| compound | system | method | remark | segregation energy relative to a substitutional site in bulk Ru (negative = favorable segregation) [eV] |
|---|---|---|---|---|
| silicon at the (11-23)[1-100] symmetric tilt grain boundary in hcp ruthenium | substituting for Ru 1.7 Å from the boundary plane, one solute atom per 0.83 nm² | DFT-r2SCAN | this method missed its lab check | -0.85 |